Simulation summary

F-43m BAs containing 5.7×10²⁰ cm⁻³ of O_As defects (1.56% of As sites), periodically repeated neutral impurities of C2v symmetry, r2SCAN lattice of the pure host, spin-orbit coupling not included; TASK on r2SCAN geometries (remark: not checked against measurements; another form is close in energy, and other methods may prefer it); VBM energy of the doped crystal relative to the pristine VBM, after alignment at the host cores -0.047 eV; Bloch character retained by the valence band edge 80 %; VBM weight on O 1.3 %; difference in valence band edge energy between spin channels (minority minus majority) -0.014 eV; doping-induced conduction band edge shift (aligned at the host cores) 0.012 eV; spectral weight PKm(k) of the conduction band edge state 65 %
reaction Ru(C2H5)Cp(CO)2* → Ru(C2H5)(CO)2* + (Cp)* on Ru(10-15) precovered with 1.8 (Cp) per nm², supercell area of 1.69 nm²; harmonic transition-state theory on RPBE//rev-vdW-DF2 (remark: the barrier may be far too high, as the path may not begin at the reactant's lowest pose; DFT didn't follow the whole path; may be too fast, as any rise to the separated fragments isn't counted); base-10 logarithm of the forward reaction rate constant in s⁻¹ at 200 °C -9.9; base-10 logarithm of the forward reaction rate constant in s⁻¹ at 300 °C -6.2; base-10 logarithm of the forward reaction rate constant in s⁻¹ at 400 °C -3.6; log10(sr) at 300 °C, with sr the reactive sticking coefficient without blocking by the layer -20.6